Simulation summary

[B3LYP-D4/C-PCM with no outer waters] aqueous [Ni(C6H5N3)2(H2O)4]²⁺, octahedral, triplet, ligand bound by 2 ring N, protonated at ring N ×2; ligand, in any protonation state: benzotriazole: bond length from Ni to the ligand's ring N = 2.060 Å, bond length from Ni to water = 2.114 Å